Calculated properties

HSE06 hybrid DFT run on 4H-SiC, vanadium on the Si site neighboring As on the Si site, 4H polytype, charge +1, spin 1/2, on the hexagonal site of Si and the quasi-cubic site of Si, about Cs symmetry, nucleus: V with 4 C at 1.94 to 2.02 Å, part of the defect and with the most spin (remark: transition-metal guests' couplings missed their lab check; the orbital term is left out, and may be large) finished: isotropic part of the ⁵¹V A tensor = -65.8 MHz, axial anisotropy (A∥ − A_iso)/2 of the ⁵¹V hyperfine tensor = 86.6 MHz
PBEsol on HSE06 geometries run on monoclinic HfO2 [P21/c], vanadium (V, which isn't a vacancy) on Hf's site, charge 0, spin 1/2, about C1 symmetry, nucleus: V with 7 O at 1.84 to 2.34 Å, part of the defect and with the most spin (remark: transition-metal guests' couplings missed their lab check; the orbital term is left out, and may be large) finished: isotropic part of the ⁵¹V A tensor = -119 MHz, axial anisotropy (A∥ − A_iso)/2 of the ⁵¹V hyperfine tensor = 90.8 MHz